Computed values

Zr at the bcc Mo Σ3(110) twist grain boundary (solute coverage of one atom per 0.84 nm²) was studied in GGA-PBEsol (remark: the same calculation in r2SCAN missed its lab check), where its min E$_{seg}$ vs. substitutional solute in bulk Mo (E$_{seg}$ < 0: segregation favored) equals 0.04 eV.